DFT results

1. Rb3Se5 (space group P1, triclinic): Meep, on r2SCAN with the gap of HSE06 efficiency of a flat lens's zone at 365 nm 15.6 %
2. Sr3LaNb3O12 (space group R3, rhombohedral), gap: HSE06, wavelength: 365, pitch: 164, height: 268: Meep, on r2SCAN with the gap of HSE06 efficiency of a flat lens's zone at 365 nm 69.2 %
3. LaSiTe3 (space group P21/c, monoclinic): Meep, on r2SCAN with the gap of HSE06 efficiency of a flat lens's zone at 365 nm 11.4 %
4. ilmenite-type TlSbO3: Meep, on r2SCAN with the gap of HSE06 efficiency of a flat lens's zone at 365 nm 76.7 %
5. ScInO3 (space group R-3, rhombohedral): Meep, on r2SCAN with the gap of HSE06 efficiency of a flat lens's zone at 365 nm 63 %
6. CaMg2N2 (space group P-3m1, trigonal): Meep, on r2SCAN with the gap of HSE06 efficiency of a flat lens's zone at 365 nm 57.9 %
7. La3SiN4F (space group Pnma), gap: G0W0, wavelength: 365, pitch: 164, height: 292: Meep, on r2SCAN with the gap of G0W0 from r2SCAN efficiency of a flat lens's zone at 365 nm 88 %
8. Sc2Ti2O7 (space group C2/m, monoclinic): Meep, on r2SCAN with the gap of HSE06 efficiency of a flat lens's zone at 365 nm 64.5 %
9. Sr2Hf3O8 (space group C2/m, monoclinic): Meep, on r2SCAN with the gap of HSE06 efficiency of a flat lens's zone at 365 nm 46.9 %
10. In3GaO6 (space group Ia-3): Meep, on r2SCAN with the gap of HSE06 efficiency of a flat lens's zone at 365 nm 66.3 %
11. two-layer pseudowollastonite (CaSiO3): Meep, on r2SCAN with the gap of HSE06 efficiency of a flat lens's zone at 365 nm 25.4 %
12. HT-clinoenstatite MgSiO3: Meep, on r2SCAN with the gap of HSE06 efficiency of a flat lens's zone at 365 nm 23.7 %
13. K3LaTe2O9 (space group P63/mmc, hexagonal): Meep, on r2SCAN with the gap of HSE06 efficiency of a flat lens's zone at 365 nm 37.1 %
14. Lu2Mo4O15 (space group P21/c, monoclinic): Meep, on r2SCAN with the gap of HSE06 efficiency of a flat lens's zone at 365 nm 67.9 %
15. MgSnAsP (space group I212121, orthorhombic): Meep, on r2SCAN with the gap of HSE06 efficiency of a flat lens's zone at 365 nm 12 %
16. MgBe2As2 (space group P-3m1, trigonal): Meep, on r2SCAN with the gap of HSE06 efficiency of a flat lens's zone at 365 nm 44.7 %
17. La2Zr2O7 (space group Fd-3m): Meep, on r2SCAN with the gap of HSE06 efficiency of a flat lens's zone at 365 nm 65.1 %
18. Sc2Zr2O7 (space group Fd-3m, cubic): Meep, on r2SCAN with the gap of HSE06 efficiency of a flat lens's zone at 365 nm 76.6 %
19. stannite-type Cu2ZnSiTe4: Meep, on r2SCAN with the gap of HSE06 efficiency of a flat lens's zone at 365 nm 11.3 %
20. K2ZrO3 (space group Pnma): Meep, on r2SCAN with the gap of HSE06 efficiency of a flat lens's zone at 365 nm 36.4 %
21. spinel ZnSc2O4: Meep, on r2SCAN with the gap of HSE06 efficiency of a flat lens's zone at 365 nm 57.9 %
22. Al5Sb3Te3 (space group Pmm2, orthorhombic): Meep, on r2SCAN with the gap of HSE06 efficiency of a flat lens's zone at 365 nm 11.5 %
23. BiGaTeO6 (space group P312, trigonal): Meep, on r2SCAN with the gap of HSE06 efficiency of a flat lens's zone at 365 nm 76.1 %
24. P2Te2O9 (space group Cc, monoclinic): Meep, on r2SCAN with the gap of HSE06 efficiency of a flat lens's zone at 365 nm 54.1 %